Cd5S2SeTe2 [R3m], (11-20) surface, 4.3 Å film | PET-MAD-S 1.6 (machine-learned potential) | E_surf 0.26 J/m²
(1 0 0)-oriented orthorhombic HfZrGe2 surface [Pmmn], 7.9 Å film | PBE | E_surf 1.56 J/m²